Calculated properties

TiN(001)/m-HfO2(010)/TiN(001) stack with 3.7 extra O atoms per nm², O atom (bonded to 3 Hf at 2.00 to 2.13 Å; 2.8 Å from the defect's centre; 4.2 Å into the monoclinic HfO2(010) from the electrode's outer plane) at F on O's site (2.0 Å into the monoclinic HfO2(010) from the electrode's outer plane) in a stack | LAK ΔSCF on r2SCAN geometries (remark: atoms' shifts narrowly missed their lab check; one small model of the interface; the oxide's binding energies are probably too high) | oxygen 1s photoelectron binding energy E_b below the Fermi level, calibrated to one experimental reference line: 530.85 eV
one Sn atom on free-standing monolayer 1T-ZrS2 with one S vacancy in the upper face, where it lands from above | r2SCAN+rVV10 | Bader partial charge of tin: 0.44 e | nearest-neighbor Sn–S distance: 2.65 Å | nearest-neighbor Sn–Zr distance: 3.35 Å
N at the coincidence interface of Ru(0001) with Ti-terminated TiN(111), one solute atom per 1.01 nm², matched at 16:13 surface cells, rotated by 13.9°, TiN strained by 0.3% and 0.3% | PBEsol (remark: the same calculation in r2SCAN missed its lab check; an idealized interface, with no sites tried inside the TiN; the conductor would break within itself first) | Δ(2γ_int) per solute atom in the Rice-Wang model, solute on the Ru fracture surface (negative = embrittling): -0.07 eV
one F atom replacing one O atom in amorphous In-Zn oxide (In:Zn atomic ratio 1:1), charge +1, as a fluoride ion, with F bonded to Zn at 2.06 Å, Zn at 2.07 Å, In at 2.11 Å | r²SCAN (remark: a learned potential made the glass) | highest local vibrational mode frequency of the defect (harmonic, frozen host): 392 cm⁻¹ | Bader partial charge on that fluorine: -0.79 e
Cl-covered Si(001)-2×1, strained by +3.0% in its plane, reaction H(g) + Cl* → HCl(g) (abstraction by a radical) at a surface Si atom, 2.51 nm² supercell | HSE06-D3(BJ)//r2SCAN+rVV10 with a CCSD(T) cluster correction (remark: r2SCAN+rVV10 missed its lab check on barriers) | forward reaction barrier from the adsorbed state: 0.51 eV | E_TS relative to separated reactants: 0.50 eV | barrier for the back reaction of the adsorbed products: 1.08 eV | maximum uphill energy along the full pathway through desorption, from any state to any later one: 0.51 eV
the gas-phase dissociative electron attachment e⁻ + SnMe(NH2)3 → Sn(NH2)3 + CH3⁻ | B2GP-PLYP-D3(BJ)//ωB97X-D3(BJ) (remark: not checked against measurements) | 0 K thermochemical threshold energy: 2.78 eV
one Au atom on free-standing monolayer 1H-MoS2 with Nb in place of one Mo | rev-vdW-DF2 on r2SCAN+rVV10 geometries (remark: not checked against measurements) | energy barrier for passing through the monolayer from the landing site: 6.13 eV
Y,Gd-codoped t-Hf0.5Zr0.5O2 (P42/nmc) with 6.25% Y and 6.25% Gd on the cation sublattice and 3.12% of O sites vacant for charge compensation, fully relaxed Hf14Zr14Y2Gd2O62 supercell, one special quasi-random structure | LDA (remark: the same calculation in r2SCAN+rVV10 missed its lab check; the tetragonal cell is distorted, and is tetragonal only on average; nearer to cubic than to tetragonal) | E − E_Pca2_1: -41.6 meV per formula unit
bixbyite indium(III) oxide, Pd incorporated on the In sublattice (Pd_In), Wyckoff 8a site, 6-fold coordinated by O, mean neighbour distance 2.18 Å | DD-RSH-CAM | distance between Pd and its nearest neighbor O in the +1 charge state: 2.01 Å | magnitude of the Pd displacement from its lattice site for defect charge +1: 0.00 Å | distance between Pd and its nearest neighbor O in the 0 charge state: 2.06 Å | magnitude of the Pd displacement from its lattice site for defect charge 0: 0.00 Å
H_i defect in amorphous Ga-Zn oxide, cation ratio Ga:Zn = 2:1, -1 charge state, H–Ga bond length 1.56 Å, shortest H···O distance 2.58 Å | r²SCAN (remark: a learned potential made the glass; this method's wavenumbers just missed their lab check) | highest H vibrational frequency in the harmonic approximation: 1931 cm⁻¹ | Bader net charge on hydrogen: -0.40 e
the gas-phase reaction AlCl2(NHEt) → AlCl2(NH2) + C2H4 | ωB97M(2)//PBE0-D3(BJ) (remark: not checked against measurements) | one-step activation enthalpy at 298 K: 323.3 kJ mol⁻¹
ferroelectric Pca21-phase HfO2 with uncompensated V_O (3.12% of O sites), (111) layer strained 0% along both in-plane axes, Hf32O62 cell, single ferroelectric domain, long axis labeled 1, polarized along axis 3 relative to the fluorite structure | r2SCAN+rVV10 (remark: not checked against measurements) | clamped-film piezoelectric coefficient d33,f along the film normal: -1.68 pm/V
bare Mo(110) versus 4H-SiC(0001), with one H on each top Si atom, initial uptake of MoOCl4 with no inhibitor, precursor at 10 Pa | transition-state theory on r2SCAN+rVV10 (no better than guessing on published processes) (remark: this method missed its lab check on sticking probabilities; first steps on ideal surfaces, not a film's selectivity; this approach missed its lab check on selectivity; uptake on Mo(110) may be too high) | log10 of the uptake rate on Mo(110) over that on H-terminated SiC (250 °C): 17.2 | log10 of the uptake rate on Mo(110) over that on H-terminated SiC (400 °C): 15.3
RuOF adsorbed on Ru(0001) | optB88-vdW//rev-vdW-DF2 (remark: the same calculation in rev-vdW-DF2 missed its lab check on binding energies) | adsorption free energy in the harmonic approximation at 200 °C and 10 Pa: -3.53 eV | adsorption free energy in the harmonic approximation at 300 °C and 10 Pa: -3.26 eV | adsorption free energy in the harmonic approximation at 400 °C and 10 Pa: -2.99 eV
reaction of the OH⁻ ion with Ge(SiH3)3-H (a cluster model of SiGe) in water that breaks the Ge-H bond, reactants plus 3 explicit H2O, etchant conc. 1 M, direct non-adduct route | B3LYP-D4/C-PCM (remark: this method missed its lab check; ωB97M-V's barriers for Ge and SiGe are far above those from measured etch rates) | increase in Gibbs energy at 25 °C across the pair of points setting the barrier in ωB97M-V: 129.5 kJ mol⁻¹
clean Cu(111), surface Cu atom (bonded to H and 9 Cu; level with the adsorbate-free surface's top heavy atom; one of 3 alike) beside reacted SiH3Cl (split into ClH2Si (on Cu) and H (on Cu)), surface coverage 1.14 nm⁻² | RPBE ΔSCF on r2SCAN+rVV10 geometries (remark: its lab check passed, but had no case like this; other products may be lower) | binding energy of the Cu 2p3/2 photoemission line (zero at the Fermi level, calibrated using one measured line): 932.75 eV | Cu 2p3/2 CLS relative to the substrate component: -0.06 eV
bare W(110) vs. amorphous Si3N4, NH2 and NH densities 4.3 and 4.3 nm⁻², initial uptake of Mo(CO)6 after the inhibitor trichloro(propyl)silane (100 Pa; a full layer wherever it stays), p_precursor = 10 Pa | transition-state theory on r2SCAN+rVV10 (no better than guessing on published processes) (remark: this method missed its lab check on sticking probabilities; first steps on ideal surfaces, not a film's selectivity; one patch of a glass that a learned potential made; the slab has a lower form; this approach missed its lab check on selectivity; uptake on Si3N4 may be too low; uptake on W(110) is rough) | log10(R_W(110)/R_Si3N4) for uptake at 150 °C: 26.5 | log10(R_W(110)/R_Si3N4) for uptake at 250 °C: 22.3
Cu65Si35 in the amorphous state, quenched from the liquid, stationary atoms | LDA + Kubo-Greenwood on PBEsol geometries (remark: the same calculation in r2SCAN missed its lab check on glasses; a learned potential made the glass) | ρ(T → 0): 105 μΩ cm
the gas-phase dissociative electron attachment e⁻ + SiClI2 → SiClI⁻ + I | CCSD(T)//ωB97X-D3(BJ) (remark: not checked against measurements) | 0 K thermochemical threshold energy: -0.12 eV
Si solute at the Σ9(114)[1-10] STGB in bcc Mo, one segregated atom for every 0.84 nm² of boundary | RPBE (remark: only its sign in r2SCAN was checked against measurements) | Rice-Wang change in cleavage work per impurity atom (negative when embrittling), impurity at its minimum-energy site on either cleaved surface: -0.45 eV
gas-phase abstraction Ru(C6H6)(chd) + Cl → Ru(cyclo[CH2CHCHCHCHCH])(C6H6) + HCl, chd: 1,3-cyclohexadiene | PBE0-D3(BJ)//ωB97X-D3(BJ) (remark: the same calculation in ωB97M-V missed its lab check on transition metals' reaction enthalpies) | ΔH_rxn at 298 K: -75.3 kJ mol⁻¹
β-Si3N4(0001) with 6.0 F and 6.0 NH per nm², surface N atom (bonded to H and 2 Si; 1.3 Å below the surface's top heavy atom; one of 9 alike) | HSE06 ΔSCF on r2SCAN+rVV10 geometries (remark: its lab check passed, but had no case like this) | N 1s core ionization energy (vacuum-level reference, calibrated using one measured peak): 403.33 eV | N 1s CLS relative to the substrate component: 0.53 eV
the gas-phase reaction Al(N(CH3)2)2(Me-amd) → AlH(N(CH3)2)(Me-amd) + CH3NCH2, Me-amd: N,N'-dimethylacetamidinate | PBE0-D3(BJ) (remark: the same calculation in ωB97M-V missed its lab check on main-group barriers) | ΔH‡(298 K), single step: 206.2 kJ mol⁻¹ | ΔS‡ at 298 K and 1 bar for one step: -13 J/(mol K)
clean Rh(111), C atom (in CO; bonded to O, and to 3 Rh of the surface) of reacted COS (split into CO (on Rh) and S (on Rh)), surface coverage 1.01 nm⁻² | r2SCAN+rVV10 (remark: other products may be lower) | interatomic distance between bonded C and O atoms: 1.18 Å | distance from C to the nearest surface Rh atom: 2.06 Å | maximum bond length r_max(C–Rh_surf): 2.07 Å | height relative to the topmost heavy atom of the surface before adsorption: 1.4 Å